DFT results

r2SCAN+rVV10 predicts that monolayer PtTe2 stacked on monolayer WSSe has a binding energy of 15.7 meV/Å², a spacing of 3.69 Å and an interface dipole of 0.0359 eV.
r2SCAN+rVV10 gives ZrSe2 on GaTe a binding energy of 12.9 meV/Å², a spacing of 3.62 Å and an interface dipole of 0.142 eV.
r2SCAN+rVV10 predicts that PtS2 on In2Se3-tet has a binding energy of 13.1 meV/Å², a spacing of 3.42 Å and an interface dipole of 0.0748 eV.
r2SCAN+rVV10 gives monolayer Bi2Te2S stacked on monolayer SnS2 a binding energy of 13.0 meV/Å², a spacing of 3.56 Å and an interface dipole of -0.0726 eV.